DFT results

cubic La2O3 (Ia-3), In on La's site, on the 8a site with 6 O neighbours at a mean 2.45 Å by r²SCAN => nearest-neighbor In-O distance (charge state +2) 2.13 Å, displacement of In from the lattice site in charge state +2 0.39 Å, nearest-neighbor In-O distance (charge state +1) 2.20 Å, displacement of In from the lattice site in charge state +1 0.15 Å, nearest-neighbor In-O distance (charge state 0) 2.29 Å, displacement of In from the lattice site in charge state 0 0.00 Å